compound, case, method, remark, harmonic O-H stretch wavenumber [cm-1], O-H bond length [Å], Bader charge of H [e]
interstitial H in amorphous InGaZnO4 of low density (5.53 g/cm³), "charge -1, as a hydroxyl whose O is bonded to Ga at 2.09 Å, In at 2.32 Å, In at 2.49 Å, with the next O 1.74 Å from H", DFT (r2SCAN), a learned potential made the glass; this method's wavenumbers just missed their lab check, 3349, 0.982, 0.61